Calculations on the (110) surface of TiPt12In3 [Im-3m] with r2SCAN yield a work function φ of 4.7 eV. With DD-RSH-CAM with spin-orbit coupling, we obtain for polar orthorhombic HfO2 [Pca21] a computed excess of the smallest direct bandgap over the fundamental bandgap at the DD-RSH-CAM level of 0.30 eV. With PBE0, we obtain for X2-Sc2SiO5 a volume of 12 Å³ per atom. Calculations on Ca3C3Br2 [Cmcm] with r²SCAN+rVV10 yield a volume of 20 Å³ per atom.